DFT results

WS2, doped with 10^20 cm⁻³ Ta, grown at 900 °C with anion share 0.8 by r2SCAN -> log10 of the holes per cm³ 20.00, acceptor level 0.110 eV, supersaturation -0.404 eV